Relaxed structures from a DFT study of a neutral P atom on N's site in clean GaN(000-1)-2×2 with Ga adatoms

They can include metastable forms and reference structures, such as a clean host or a free molecule. Learned potentials proposed many of the starting structures, and made any amorphous part.

A slab (Ga63H18N62P), relaxed in r2SCAN+rVV10 with the first 45 atoms held:
144
Lattice="11.0051 0 0 -5.5026 9.5307 0 0 0 27.5" pbc="T T F"
H 3.243 0.852 6
H 8.646 2.382 6
H -0.883 3.12 6
H -2.26 4.028 6
H 3.143 5.559 6
H 4.619 6.297 6
H 3.243 7.205 6
H -2.359 8.736 6
H -0.883 9.474 6
N 3.668 0 6.337
N -1.834 3.177 6.337
N 3.668 6.354 6.337
H 9.171 0 6.707
H 0.917 1.588 6.707
H 6.42 1.588 6.707
H 3.668 3.177 6.707
H 0.917 4.765 6.707
H 6.42 4.765 6.707
H -1.834 6.354 6.707
H -4.585 7.942 6.707
H 0.917 7.942 6.707
Ga 3.668 0 8.277
Ga 9.171 0 8.277
Ga 0.917 1.588 8.277
Ga 6.42 1.588 8.277
Ga -1.834 3.177 8.277
Ga 3.668 3.177 8.277
Ga 0.917 4.765 8.277
Ga 6.42 4.765 8.277
Ga -1.834 6.354 8.277
Ga 3.668 6.354 8.277
Ga -4.585 7.942 8.277
Ga 0.917 7.942 8.277
N 1.834 0 8.915
N 7.337 0 8.915
N -0.917 1.588 8.915
N 4.586 1.588 8.915
N 1.834 3.177 8.915
N 7.337 3.177 8.915
N -0.917 4.765 8.915
N 4.585 4.765 8.915
N -3.668 6.354 8.915
N 1.834 6.354 8.915
N -0.917 7.942 8.915
N 4.585 7.942 8.915
Ga 7.335 0.002 10.848
Ga 1.835 3.178 10.849
Ga -3.666 6.354 10.848
Ga 1.839 0.002 10.861
Ga -0.918 1.593 10.861
Ga 4.583 1.588 10.868
Ga 7.34 3.175 10.861
Ga -0.916 4.763 10.868
Ga 4.58 4.766 10.861
Ga 1.838 6.349 10.861
Ga -0.92 7.945 10.861
Ga 4.583 7.938 10.868
N 3.668 -0.001 11.514
N 9.17 0.005 11.498
N 0.918 1.59 11.504
N 6.419 1.591 11.508
N -1.835 3.176 11.514
N 3.664 3.179 11.515
N 0.922 4.763 11.515
N 6.417 4.764 11.492
N 3.665 6.349 11.516
N -1.832 6.355 11.508
N -4.581 7.944 11.498
N 0.917 7.939 11.492
Ga 9.166 0.009 13.439
Ga 0.92 1.594 13.444
Ga 6.416 4.762 13.428
Ga -4.575 7.942 13.439
Ga 0.916 7.937 13.428
Ga 3.668 0.002 13.459
Ga 6.42 1.593 13.454
Ga -1.832 3.177 13.459
Ga 3.657 3.182 13.463
Ga 0.927 4.758 13.463
Ga 3.661 6.341 13.463
Ga -1.831 6.356 13.454
N 4.587 7.945 14.033
N 1.828 0.01 14.101
N -0.905 1.588 14.101
N 4.581 1.597 14.079
N 1.827 3.165 14.15
N 7.334 3.19 14.097
N -0.908 4.765 14.079
N 4.598 4.757 14.114
N 7.331 6.34 14.085
N 1.821 6.36 14.114
N -0.905 7.947 14.097
N 1.825 9.519 14.085
Ga 4.589 7.949 15.948
Ga 1.827 0.011 16.049
Ga -0.904 1.588 16.049
Ga 4.573 1.611 16.011
Ga 7.334 3.206 16.047
Ga -0.891 4.766 16.011
Ga 7.326 6.321 16.03
Ga -0.891 7.955 16.047
Ga 1.811 9.505 16.03
Ga 1.825 3.16 16.123
Ga 4.611 4.749 16.07
Ga 1.807 6.368 16.07
N 3.668 0.009 16.622
N 6.425 1.594 16.594
N -1.826 3.181 16.622
N -1.832 6.361 16.594
N 3.673 6.362 16.569
N 6.417 7.929 16.593
N 3.658 9.522 16.593
N 3.665 3.185 16.715
N 0.926 4.766 16.715
N 6.43 4.764 16.841
N 0.911 7.95 16.841
N 0.9 1.56 16.866
Ga 3.733 0.123 18.545
Ga 6.32 1.595 18.504
Ga -1.76 3.294 18.545
Ga -1.778 6.271 18.504
Ga 3.75 6.495 18.458
Ga 6.307 7.889 18.51
Ga 3.678 9.407 18.51
Ga 3.768 3.114 18.683
Ga 0.813 4.82 18.683
Ga 0.785 1.361 18.892
Ga 6.454 4.775 18.927
Ga 0.909 7.977 18.927
N 4.638 1.575 19.234
N -0.955 4.804 19.234
N 4.596 7.961 19.199
N 7.383 0.107 19.294
N 9.903 1.559 19.274
N 7.403 3.079 19.294
N 4.534 4.858 19.304
N -3.599 6.448 19.294
N 1.941 6.355 19.304
N -1.035 7.951 19.294
N -3.602 9.356 19.274
P 1.816 3.145 20.03
Ga 8.221 1.585 20.238
Ga -2.738 7.912 20.238
Ga 2.937 5.087 20.393

A slab (Ga63H18N62P), relaxed in r2SCAN+rVV10 with the first 45 atoms held:
144
Lattice="11.0051 0 0 -5.5026 9.5307 0 0 0 27.5" pbc="T T F"
H 3.243 0.852 6
H 8.646 2.382 6
H -0.883 3.12 6
H -2.26 4.028 6
H 3.143 5.559 6
H 4.619 6.297 6
H 3.243 7.205 6
H -2.359 8.736 6
H -0.883 9.474 6
N 3.668 0 6.337
N -1.834 3.177 6.337
N 3.668 6.354 6.337
H 9.171 0 6.707
H 0.917 1.588 6.707
H 6.42 1.588 6.707
H 3.668 3.177 6.707
H 0.917 4.765 6.707
H 6.42 4.765 6.707
H -1.834 6.354 6.707
H -4.585 7.942 6.707
H 0.917 7.942 6.707
Ga 3.668 0 8.277
Ga 9.171 0 8.277
Ga 0.917 1.588 8.277
Ga 6.42 1.588 8.277
Ga -1.834 3.177 8.277
Ga 3.668 3.177 8.277
Ga 0.917 4.765 8.277
Ga 6.42 4.765 8.277
Ga -1.834 6.354 8.277
Ga 3.668 6.354 8.277
Ga -4.585 7.942 8.277
Ga 0.917 7.942 8.277
N 1.834 0 8.915
N 7.337 0 8.915
N -0.917 1.588 8.915
N 4.586 1.588 8.915
N 1.834 3.177 8.915
N 7.337 3.177 8.915
N -0.917 4.765 8.915
N 4.585 4.765 8.915
N -3.668 6.354 8.915
N 1.834 6.354 8.915
N -0.917 7.942 8.915
N 4.585 7.942 8.915
Ga 7.337 0.001 10.848
Ga 1.835 3.178 10.848
Ga -3.668 6.355 10.849
Ga 4.584 1.586 10.868
Ga 10.085 1.591 10.861
Ga 7.34 3.175 10.86
Ga -0.918 4.763 10.869
Ga 4.583 4.767 10.86
Ga 1.838 6.353 10.861
Ga -0.92 7.945 10.86
Ga 4.584 7.94 10.869
Ga -3.665 9.53 10.86
N 9.169 0.003 11.507
N 0.918 1.588 11.498
N 6.422 1.589 11.509
N 3.668 3.179 11.509
N 9.168 3.174 11.512
N 0.921 4.765 11.507
N 6.418 4.763 11.498
N 3.667 6.35 11.513
N -1.834 6.358 11.507
N -4.582 7.944 11.507
N 0.916 7.942 11.498
N -1.836 9.528 11.514
Ga 0.921 1.588 13.435
Ga 6.418 4.762 13.435
Ga 0.915 7.945 13.435
Ga 9.167 0.007 13.452
Ga 6.427 1.588 13.452
Ga 3.665 3.183 13.453
Ga 9.167 3.17 13.457
Ga 0.925 4.765 13.452
Ga 3.665 6.346 13.457
Ga -1.838 6.361 13.452
Ga -4.577 7.943 13.452
Ga -1.838 9.525 13.458
N 1.831 0.011 14.112
N -0.901 1.588 14.101
N 4.586 1.589 14.066
N 1.832 3.166 14.111
N 7.328 3.185 14.112
N -0.917 4.766 14.052
N 4.596 4.762 14.112
N 7.329 6.34 14.099
N 1.826 6.367 14.101
N -0.906 7.945 14.112
N 4.586 7.943 14.052
N 1.826 9.523 14.111
Ga 4.586 1.589 15.984
Ga -0.917 4.766 15.974
Ga 4.586 7.942 15.974
Ga 1.818 0.024 16.067
Ga -0.886 1.588 16.053
Ga 1.818 3.153 16.066
Ga 7.324 3.202 16.067
Ga 4.614 4.767 16.067
Ga 7.321 6.327 16.052
Ga 1.818 6.381 16.053
Ga -0.889 7.94 16.067
Ga 1.822 9.505 16.066
N 3.675 0.012 16.646
N 9.176 0 16.611
N 6.407 1.588 16.646
N -1.829 3.177 16.611
N 3.675 3.165 16.646
N 0.915 4.77 16.611
N -1.837 6.349 16.611
N 3.665 6.358 16.611
N 6.417 7.937 16.611
N 0.92 1.589 16.856
N 6.419 4.763 16.856
N 0.916 7.945 16.856
Ga -1.747 3.281 18.532
Ga 0.784 4.788 18.533
Ga -1.788 6.227 18.533
Ga 3.715 6.481 18.532
Ga 6.286 7.919 18.533
Ga 3.755 9.427 18.532
Ga 3.704 0.061 18.556
Ga 6.349 1.588 18.556
Ga 3.704 3.115 18.556
Ga 0.923 1.589 18.951
Ga 6.417 4.76 18.951
Ga 0.914 7.947 18.952
N -0.917 4.765 19.232
N 4.585 7.942 19.232
N 7.448 0.087 19.296
N 9.985 1.588 19.303
N 7.448 3.09 19.296
N 1.854 3.317 19.296
N 4.454 4.818 19.295
N 1.886 6.264 19.303
N -3.617 6.443 19.303
N -1.048 7.889 19.295
N -3.649 9.391 19.295
P 4.586 1.588 19.965
Ga 8.278 1.588 20.248
Ga 2.739 4.787 20.248
Ga -2.764 7.921 20.248

A slab (Ga63H18N62P), relaxed in r2SCAN+rVV10 with the first 45 atoms held:
144
Lattice="11.0051 0 0 -5.5026 9.5307 0 0 0 27.5" pbc="T T F"
H 3.243 0.852 6
H 8.646 2.382 6
H -0.883 3.12 6
H -2.26 4.028 6
H 3.143 5.559 6
H 4.619 6.297 6
H 3.243 7.205 6
H -2.359 8.736 6
H -0.883 9.474 6
N 3.668 0 6.337
N -1.834 3.177 6.337
N 3.668 6.354 6.337
H 9.171 0 6.707
H 0.917 1.588 6.707
H 6.42 1.588 6.707
H 3.668 3.177 6.707
H 0.917 4.765 6.707
H 6.42 4.765 6.707
H -1.834 6.354 6.707
H -4.585 7.942 6.707
H 0.917 7.942 6.707
Ga 3.668 0 8.277
Ga 9.171 0 8.277
Ga 0.917 1.588 8.277
Ga 6.42 1.588 8.277
Ga -1.834 3.177 8.277
Ga 3.668 3.177 8.277
Ga 0.917 4.765 8.277
Ga 6.42 4.765 8.277
Ga -1.834 6.354 8.277
Ga 3.668 6.354 8.277
Ga -4.585 7.942 8.277
Ga 0.917 7.942 8.277
N 1.834 0 8.915
N 7.337 0 8.915
N -0.917 1.588 8.915
N 4.586 1.588 8.915
N 1.834 3.177 8.915
N 7.337 3.177 8.915
N -0.917 4.765 8.915
N 4.585 4.765 8.915
N -3.668 6.354 8.915
N 1.834 6.354 8.915
N -0.917 7.942 8.915
N 4.585 7.942 8.915
Ga 7.334 0.002 10.848
Ga -3.665 6.353 10.848
Ga 1.837 0 10.865
Ga -0.918 1.591 10.865
Ga 4.587 1.586 10.865
Ga 1.834 3.176 10.853
Ga 7.337 3.175 10.86
Ga -0.92 4.766 10.864
Ga 4.583 4.771 10.86
Ga 1.84 6.355 10.86
Ga -0.919 7.941 10.86
Ga 4.583 7.937 10.865
N 0.917 1.588 11.516
N 6.422 1.589 11.515
N 3.673 3.18 11.501
N 9.167 3.178 11.507
N 0.918 4.771 11.501
N 6.419 4.765 11.497
N -1.834 6.356 11.515
N 3.667 6.352 11.521
N 0.917 7.941 11.497
N 6.42 7.939 11.501
N -1.831 9.528 11.506
N 3.665 9.529 11.501
Ga 3.683 3.188 13.441
Ga 9.154 3.184 13.446
Ga 0.919 4.784 13.441
Ga 6.42 4.765 13.434
Ga 0.917 7.942 13.434
Ga 6.421 7.924 13.441
Ga -1.819 9.52 13.446
Ga 3.652 9.523 13.441
Ga 0.917 1.589 13.466
Ga 6.42 1.589 13.465
Ga -1.834 6.354 13.465
Ga 3.668 6.353 13.47
N 4.576 1.589 14.078
N 10.069 1.588 14.076
N 1.844 3.194 14.075
N 7.323 3.189 14.114
N -0.912 4.758 14.078
N 4.603 4.771 14.114
N 7.333 6.336 14.113
N 1.83 6.371 14.114
N -0.9 7.936 14.114
N 4.59 7.951 14.078
N -3.659 9.514 14.076
N 1.821 9.519 14.112
Ga 4.563 1.589 16.013
Ga 9.922 1.588 16.001
Ga 1.917 3.321 16
Ga -0.906 4.746 16.013
Ga 4.597 7.962 16.013
Ga -3.586 9.387 16.001
Ga 7.283 3.21 16.074
Ga 4.641 4.795 16.074
Ga 7.335 6.291 16.073
Ga 1.832 6.417 16.074
Ga -0.862 7.912 16.074
Ga 1.78 9.498 16.073
N 6.399 1.588 16.627
N -1.824 6.336 16.627
N 3.679 6.372 16.627
N 3.717 3.22 16.659
N 9.109 3.198 16.659
N 0.93 4.829 16.659
N 6.432 7.878 16.659
N -1.785 9.488 16.658
N 3.606 9.51 16.659
N 6.42 4.765 16.879
N 0.917 7.943 16.878
P 0.917 1.589 17.051
Ga 6.279 1.588 18.546
Ga -1.764 6.232 18.546
Ga 3.738 6.475 18.545
Ga 3.703 0.088 18.597
Ga 3.703 3.088 18.597
Ga -1.775 3.251 18.597
Ga 0.823 4.751 18.597
Ga 6.326 7.956 18.597
Ga 3.727 9.456 18.597
Ga 6.42 4.765 18.959
Ga 0.917 7.942 18.96
N 4.566 1.588 19.24
N -0.907 4.748 19.24
N 4.595 7.959 19.24
N 7.373 0.109 19.331
N 7.373 3.068 19.331
N 4.473 4.788 19.331
N 1.91 6.268 19.331
N -3.592 6.439 19.331
N -1.029 7.919 19.331
Ga 0.917 1.589 19.411
N 9.93 1.588 19.511
N 1.913 3.314 19.511
N -3.589 9.394 19.511
Ga 8.166 1.588 20.328
Ga 2.795 4.841 20.328
Ga -2.707 7.866 20.328

A slab (Ga63H18N62P), relaxed in r2SCAN+rVV10 with the first 45 atoms held:
144
Lattice="11.0051 0 0 -5.5026 9.5307 0 0 0 27.5" pbc="T T F"
H 3.243 0.852 6
H 8.646 2.382 6
H -0.883 3.12 6
H -2.26 4.028 6
H 3.143 5.559 6
H 4.619 6.297 6
H 3.243 7.205 6
H -2.359 8.736 6
H -0.883 9.474 6
N 3.668 0 6.337
N -1.834 3.177 6.337
N 3.668 6.354 6.337
H 9.171 0 6.707
H 0.917 1.588 6.707
H 6.42 1.588 6.707
H 3.668 3.177 6.707
H 0.917 4.765 6.707
H 6.42 4.765 6.707
H -1.834 6.354 6.707
H -4.585 7.942 6.707
H 0.917 7.942 6.707
Ga 3.668 0 8.277
Ga 9.171 0 8.277
Ga 0.917 1.588 8.277
Ga 6.42 1.588 8.277
Ga -1.834 3.177 8.277
Ga 3.668 3.177 8.277
Ga 0.917 4.765 8.277
Ga 6.42 4.765 8.277
Ga -1.834 6.354 8.277
Ga 3.668 6.354 8.277
Ga -4.585 7.942 8.277
Ga 0.917 7.942 8.277
N 1.834 0 8.915
N 7.337 0 8.915
N -0.917 1.588 8.915
N 4.586 1.588 8.915
N 1.834 3.177 8.915
N 7.337 3.177 8.915
N -0.917 4.765 8.915
N 4.585 4.765 8.915
N -3.668 6.354 8.915
N 1.834 6.354 8.915
N -0.917 7.942 8.915
N 4.585 7.942 8.915
Ga -3.667 6.358 10.847
Ga 1.836 9.529 10.847
Ga 4.582 1.589 10.874
Ga 10.082 1.591 10.859
Ga 1.837 3.178 10.854
Ga 7.343 3.176 10.857
Ga -0.921 4.762 10.867
Ga 4.581 4.766 10.866
Ga 1.836 6.355 10.857
Ga -0.918 7.942 10.859
Ga 4.586 7.942 10.867
Ga -3.667 9.526 10.857
N 9.17 0.003 11.508
N 0.914 1.583 11.49
N 6.428 1.589 11.5
N 3.667 3.181 11.53
N 9.169 3.174 11.519
N 0.917 4.771 11.502
N 6.424 4.765 11.49
N -1.835 6.357 11.508
N 3.664 6.356 11.507
N -4.582 7.943 11.514
N 0.916 7.941 11.502
N -1.839 9.523 11.506
Ga 0.905 1.576 13.424
Ga 6.444 1.585 13.44
Ga 0.911 4.776 13.443
Ga 6.436 4.77 13.424
Ga 3.662 6.364 13.448
Ga 0.919 7.938 13.442
Ga -1.843 9.508 13.445
Ga 9.168 0.005 13.453
Ga 3.664 3.184 13.492
Ga 9.163 3.17 13.467
Ga -1.837 6.359 13.453
Ga -4.576 7.946 13.462
N 4.602 1.56 14.029
N 1.831 0.018 14.122
N -0.912 1.586 14.115
N 1.791 3.166 14.079
N 7.322 3.188 14.122
N -0.925 4.766 14.07
N 4.616 4.796 14.081
N 7.336 6.349 14.114
N 1.831 6.359 14.119
N -0.902 7.935 14.114
N 4.59 7.95 14.07
N 1.832 9.514 14.112
Ga 4.683 1.421 15.936
Ga 1.606 3.141 16.019
Ga -0.959 4.771 15.999
Ga 4.73 4.945 16.02
Ga 4.602 7.982 15.999
Ga 1.829 0.041 16.085
Ga 10.068 1.576 16.075
Ga 7.304 3.202 16.085
Ga -3.648 6.365 16.074
Ga 1.832 6.357 16.08
Ga -0.871 7.9 16.073
Ga 1.848 9.469 16.072
N 9.153 3.176 16.636
N -1.829 6.35 16.65
N -4.575 7.957 16.636
N 3.668 9.524 16.65
N 6.469 1.543 16.652
N 0.85 4.788 16.652
N 3.682 6.423 16.651
N -1.82 9.466 16.652
P 3.664 3.184 16.793
N 0.844 1.56 16.892
N 6.481 4.815 16.892
N 0.926 7.927 16.866
Ga 3.749 0.091 18.568
Ga 6.301 1.564 18.568
Ga -1.78 3.271 18.56
Ga 0.816 4.742 18.585
Ga -1.762 6.231 18.571
Ga 3.739 6.429 18.585
Ga 6.311 7.942 18.56
Ga 3.738 9.407 18.571
Ga 0.902 1.594 19.013
Ga 3.769 3.003 19.02
Ga 6.423 4.781 19.013
Ga 0.918 7.941 18.958
N 7.415 0.085 19.326
N 9.957 1.578 19.34
N 7.385 3.067 19.326
N -0.91 4.742 19.256
N 1.888 6.261 19.31
N -3.594 6.462 19.34
N -1.03 7.917 19.326
N 4.602 7.924 19.256
N -3.598 9.434 19.326
N 4.663 1.454 19.446
N 1.878 3.289 19.523
N 4.466 4.784 19.523
Ga 8.243 1.577 20.273
Ga -2.736 7.946 20.273
Ga 2.687 4.877 20.413

A slab (Ga63H18N62P), relaxed in r2SCAN+rVV10 with the first 45 atoms held:
144
Lattice="11.0051 0 0 -5.5026 9.5307 0 0 0 27.5" pbc="T T F"
H 3.243 0.852 6
H 8.646 2.382 6
H -0.883 3.12 6
H -2.26 4.028 6
H 3.143 5.559 6
H 4.619 6.297 6
H 3.243 7.205 6
H -2.359 8.736 6
H -0.883 9.474 6
N 3.668 0 6.337
N -1.834 3.177 6.337
N 3.668 6.354 6.337
H 9.171 0 6.707
H 0.917 1.588 6.707
H 6.42 1.588 6.707
H 3.668 3.177 6.707
H 0.917 4.765 6.707
H 6.42 4.765 6.707
H -1.834 6.354 6.707
H -4.585 7.942 6.707
H 0.917 7.942 6.707
Ga 3.668 0 8.277
Ga 9.171 0 8.277
Ga 0.917 1.588 8.277
Ga 6.42 1.588 8.277
Ga -1.834 3.177 8.277
Ga 3.668 3.177 8.277
Ga 0.917 4.765 8.277
Ga 6.42 4.765 8.277
Ga -1.834 6.354 8.277
Ga 3.668 6.354 8.277
Ga -4.585 7.942 8.277
Ga 0.917 7.942 8.277
N 1.834 0 8.915
N 7.337 0 8.915
N -0.917 1.588 8.915
N 4.586 1.588 8.915
N 1.834 3.177 8.915
N 7.337 3.177 8.915
N -0.917 4.765 8.915
N 4.585 4.765 8.915
N -3.668 6.354 8.915
N 1.834 6.354 8.915
N -0.917 7.942 8.915
N 4.585 7.942 8.915
Ga 7.337 0.002 10.851
Ga 4.599 1.574 10.86
Ga 10.065 1.584 10.851
Ga 1.834 3.177 10.874
Ga 7.344 3.176 10.868
Ga -0.936 4.77 10.86
Ga 4.597 4.781 10.853
Ga -3.667 6.355 10.851
Ga 1.842 6.372 10.853
Ga -0.922 7.948 10.868
Ga 4.582 7.936 10.876
Ga -3.661 9.509 10.852
N 3.664 0.003 11.528
N 0.896 1.552 11.454
N 6.433 1.589 11.522
N -1.83 3.175 11.528
N 3.707 3.18 11.469
N 0.901 4.8 11.469
N 6.429 4.765 11.511
N 3.664 6.346 11.532
N -1.84 6.366 11.522
N 6.418 7.933 11.521
N 0.912 7.951 11.511
N 3.662 9.524 11.521
Ga 0.805 1.394 13.373
Ga 3.884 3.186 13.395
Ga 0.817 4.957 13.395
Ga 3.656 0.011 13.482
Ga 6.475 1.582 13.476
Ga -1.819 3.172 13.482
Ga 6.469 4.774 13.457
Ga 3.656 6.333 13.487
Ga -1.867 6.398 13.476
Ga 6.41 7.896 13.475
Ga 0.9 7.989 13.457
Ga 3.633 9.499 13.474
N 10.042 1.541 14.137
N 4.654 1.563 14.093
N 7.351 3.189 14.136
N -0.973 4.812 14.093
N 4.668 4.792 14.144
N 7.332 6.344 14.146
N 1.816 6.439 14.144
N 4.577 7.927 14.092
N -0.914 7.96 14.136
N -3.686 9.467 14.137
N 1.828 9.521 14.145
P 1.825 3.161 14.189
Ga 4.587 1.606 16.025
Ga -0.902 4.776 16.025
Ga 4.583 7.939 16.023
Ga 1.812 0.027 16.103
Ga -0.883 1.583 16.103
Ga 7.336 3.205 16.097
Ga 4.62 4.759 16.109
Ga 7.326 6.335 16.101
Ga 1.812 6.381 16.109
Ga -0.892 7.955 16.096
Ga 1.823 9.512 16.1
Ga 1.821 3.155 16.413
N 3.664 0.018 16.662
N 6.424 1.595 16.661
N -1.816 3.182 16.662
N 3.666 6.349 16.663
N -1.83 6.361 16.661
N 6.416 7.942 16.667
N 3.67 9.527 16.667
N 3.719 3.181 16.768
N 0.895 4.811 16.768
N 6.432 4.77 16.902
N 0.915 7.955 16.901
N 0.894 1.548 17.008
Ga 3.725 0.106 18.591
Ga 6.303 1.585 18.58
Ga -1.77 3.279 18.591
Ga -1.779 6.251 18.58
Ga 3.729 6.458 18.589
Ga 6.302 7.947 18.59
Ga 3.732 9.431 18.59
Ga 3.778 3.069 18.682
Ga 0.769 4.806 18.682
Ga 6.433 4.772 18.994
Ga 0.917 7.957 18.994
Ga 0.907 1.572 19.069
N 4.608 1.556 19.325
N 7.393 3.073 19.347
N -0.957 4.769 19.325
N -1.035 7.939 19.347
N 4.587 7.944 19.274
N 7.401 0.107 19.352
N 9.959 1.59 19.388
N 1.9 3.291 19.397
N 4.481 4.782 19.396
N 1.901 6.271 19.396
N -3.607 6.463 19.352
N -3.602 9.419 19.388
Ga 8.239 1.593 20.304
Ga 2.767 4.793 20.333
Ga -2.74 7.932 20.304

A slab (Ga63H18N62P), relaxed in r2SCAN+rVV10 with the first 45 atoms held:
144
Lattice="11.0051 0 0 -5.5026 9.5307 0 0 0 27.5" pbc="T T F"
H 3.243 0.852 6
H 8.646 2.382 6
H -0.883 3.12 6
H -2.26 4.028 6
H 3.143 5.559 6
H 4.619 6.297 6
H 3.243 7.205 6
H -2.359 8.736 6
H -0.883 9.474 6
N 3.668 0 6.337
N -1.834 3.177 6.337
N 3.668 6.354 6.337
H 9.171 0 6.707
H 0.917 1.588 6.707
H 6.42 1.588 6.707
H 3.668 3.177 6.707
H 0.917 4.765 6.707
H 6.42 4.765 6.707
H -1.834 6.354 6.707
H -4.585 7.942 6.707
H 0.917 7.942 6.707
Ga 3.668 0 8.277
Ga 9.171 0 8.277
Ga 0.917 1.588 8.277
Ga 6.42 1.588 8.277
Ga -1.834 3.177 8.277
Ga 3.668 3.177 8.277
Ga 0.917 4.765 8.277
Ga 6.42 4.765 8.277
Ga -1.834 6.354 8.277
Ga 3.668 6.354 8.277
Ga -4.585 7.942 8.277
Ga 0.917 7.942 8.277
N 1.834 0 8.915
N 7.337 0 8.915
N -0.917 1.588 8.915
N 4.586 1.588 8.915
N 1.834 3.177 8.915
N 7.337 3.177 8.915
N -0.917 4.765 8.915
N 4.585 4.765 8.915
N -3.668 6.354 8.915
N 1.834 6.354 8.915
N -0.917 7.942 8.915
N 4.585 7.942 8.915
Ga 1.817 3.185 10.841
Ga 1.85 9.52 10.841
Ga -0.915 1.591 10.868
Ga 4.584 1.586 10.897
Ga 7.355 3.189 10.852
Ga -0.918 4.763 10.87
Ga 4.586 4.787 10.852
Ga 1.835 6.357 10.868
Ga 7.335 6.351 10.855
Ga -0.916 7.925 10.852
Ga 4.584 7.94 10.87
Ga -3.683 9.523 10.852
N 9.181 0.003 11.522
N 0.922 1.588 11.513
N 6.465 1.59 11.468
N -1.825 3.175 11.528
N 3.647 3.217 11.468
N 0.914 4.776 11.522
N 6.417 4.76 11.513
N -1.84 6.347 11.522
N 3.662 6.361 11.528
N 0.914 7.946 11.513
N 6.416 7.934 11.522
N -1.857 9.492 11.474
Ga 6.655 1.588 13.398
Ga 3.55 3.381 13.398
Ga -1.952 9.327 13.404
Ga 0.935 1.588 13.459
Ga -1.788 3.179 13.481
Ga 6.411 4.75 13.459
Ga 0.892 4.805 13.475
Ga -1.855 6.313 13.475
Ga 3.647 6.395 13.481
Ga 6.394 7.903 13.475
Ga 0.908 7.958 13.459
Ga 3.715 9.528 13.475
N -0.885 1.588 14.139
P 4.586 1.589 14.12
N 1.767 3.213 14.138
N 7.401 3.217 14.139
N -0.917 4.766 14.105
N 4.588 4.841 14.139
N 7.321 6.326 14.137
N 1.818 6.381 14.138
N -0.914 7.866 14.139
N 4.586 7.943 14.105
N -3.736 9.495 14.139
N 1.899 9.491 14.138
Ga -0.917 4.766 16.031
Ga 4.586 7.942 16.031
Ga 1.824 0.013 16.103
Ga -0.881 1.588 16.1
Ga 1.825 3.164 16.102
Ga 7.33 3.192 16.103
Ga 4.602 4.767 16.103
Ga 7.319 6.322 16.099
Ga 1.816 6.385 16.1
Ga -0.901 7.94 16.103
Ga 1.828 9.516 16.102
Ga 4.585 1.588 16.317
N 9.179 0.001 16.67
N -1.826 3.176 16.669
N 0.914 4.773 16.67
N -1.839 6.347 16.67
N 3.663 6.361 16.669
N 6.416 7.934 16.67
N 6.471 1.588 16.753
N 3.643 3.221 16.753
N -1.86 9.487 16.753
N 0.929 1.589 16.901
N 6.414 4.755 16.9
N 0.911 7.953 16.901
Ga -1.772 3.28 18.591
Ga 0.797 4.767 18.591
Ga -1.776 6.248 18.591
Ga 3.726 6.459 18.591
Ga 6.3 7.94 18.592
Ga 3.73 9.428 18.591
Ga 3.711 0.074 18.663
Ga 6.334 1.588 18.663
Ga 3.711 3.103 18.663
Ga 0.922 1.588 19.01
Ga 6.417 4.761 19.01
Ga 0.915 7.946 19.01
N 4.585 1.588 19.26
N -0.917 4.765 19.278
N 4.585 7.942 19.278
N 7.413 0.098 19.405
N 9.978 1.588 19.357
N 7.413 3.078 19.405
N 1.881 3.292 19.406
N 4.462 4.782 19.405
N 1.889 6.258 19.357
N -3.613 6.449 19.357
N -1.041 7.925 19.405
N -3.621 9.415 19.405
Ga 8.295 1.588 20.336
Ga 2.731 4.801 20.336
Ga -2.772 7.907 20.336
